First-principles data

Crystal, Space group, Case, Functional, Remark, Result
orthorhombic ordered Hf0.25Zr0.75O2, "Pmm2, orthorhombic", "Sc atom occupying a Zr lattice site (Sc_Zr) (site 2 of 2), 1 in every 6 substituted", PBE, -, calculated widest gap near the Fermi level 4.076 eV; calculated gap between filled and empty levels 0.000 eV
tetragonal LaYSb2Te2, "P4mm, tetragonal", "neutral Te interstitial (Te_i), 24-atom supercell, referenced to the pure elements", PET-OMAD-S (machine-learned potential), -, formation energy 3.10 eV
hexagonal ordered GaSe0.5S0.5, "P63mc, hexagonal", "2D sheet, 3 monolayers", PBE+D3(BJ), doubtful, electron affinity 4.53 eV
rhombohedral Bi7SbTe12, "R3m, rhombohedral", -, LDA, -, formation energy -0.21 eV per atom
sodium lanthanum oxide (NaLaO2), -, "slab cut parallel to the (110) plane, thickness: approx. 8 Å", PBE, -, lattice constant a 6.812 Å; lattice constant b 11.53 Å; mean distance to the nearest neighbour 2.298 Å; height between the outermost atoms 6.579 Å
TiAl, P-3m1, "(10-10) surface, 10.2 Å film", r²SCAN, -, density of states within about 0.2 eV of the Fermi level 0.909 states/eV per atom
monoclinic GaInAl3As5, "Pm, monoclinic", -, PBE, -, calculated band gap 0.80 eV
orthorhombic BiSrO2Cl (100), "Cmcm, orthorhombic", 5.7 Å slab, r²SCAN, -, ionization energy 6.37 eV
trigonal FeLiSSe (11-20), "P3m1, trigonal", 3.5 Å slab, r²SCAN, doubtful, density of states within about 0.2 eV of the Fermi level 1.016 states/eV per atom
hexagonal WZrSi, "P-62m, hexagonal", -, PBEsol, -, density of states within about 0.4 eV of the Fermi level 0.803 states/eV per atom
monoclinic SnGe2STe2 (010), "Cm, monoclinic", 8.4 Å slab, r²SCAN, -, surface energy 0.27 J/m²
tetragonal Mo4Ta (110), "I4/m, tetragonal", 5.0 Å slab, rev-vdW-DF2, -, density of states within about 0.2 eV of the Fermi level 1.021 states/eV per atom
orthorhombic ordered Si0.5Ge0.5 (010), "Pmm2, orthorhombic", "slab thickness 21.8 Å, H-passivated", GLLB-SC, -, calculated smallest direct gap 1.361 eV
rhombohedral yttrium orthoaluminate (YAlO3), "R-3c, rhombohedral", "(11-20) face, 10.5 Å slab", LDA, -, electron affinity 2.74 eV
α-silicon nitride, -, "neutral Si interstitial (Si_i), 28-atom cell, Si-rich growth conditions", r²SCAN, doubtful: it includes the strain energy of another functional's geometry, formation energy 6.36 eV
InGaS3, Cc, "(010) surface, 13.3 Å film", PET-OMAD-S (machine-learned potential), -, surface energy 0.46 J/m²
monoclinic Ti2BiLiO6, "Pm, monoclinic", "neutral vacancy on the O sublattice (V_O) (next to 2 Li and 2 Ti), 30-atom supercell, referenced to the pure elements", SevenNet-0 (machine-learned potential), -, formation energy 5.39 eV
trigonal MoW3Se6Te2, "P3m1, trigonal", "As atom occupying a Se lattice site (As_Se) (site 1 of 6), 1 in every 18 substituted", PBE+D3(BJ), -, lattice constant a 3.335 Å; lattice constant c 25.88 Å; mean distance from the doped site to its 3 nearest neighbours 2.536 Å; change in volume per atom -0.422 %
cubic BiNb6Sb, "Pm-3, cubic", "Ga atom occupying a Sb lattice site (Ga_Sb), 1 in every 4 substituted", PBEsol, -, lattice constant a 5.256 Å; mean distance from the doped site to its 12 nearest neighbours 2.891 Å; change in volume per atom -0.590 %
trigonal AlGa5P4As2, "P3m1, trigonal", -, PBEsol, -, lattice constant a 3.885 Å; lattice constant c 19.24 Å
beta-Ge3N4, P63/m, "(0001) surface, 4.6 Å film", PBE, doubtful: it includes the strain energy of another functional's geometry, surface energy 1.99 J/m²
lithium indium sulfide (LiInS2), -, "slab cut parallel to the (11-20) plane, ca. 8 Å thick, in the ordered crystal's own setting", PBE+D3(BJ), -, electron affinity 3.87 eV
rhombohedral ZnCdSeTe (11-20), "R3m, rhombohedral", 4.4 Å slab, PBE, -, electron affinity 3.54 eV
monoclinic Zn2SO (010), "Cm, monoclinic", 10.4 Å slab, PBE, -, ionization energy 6.15 eV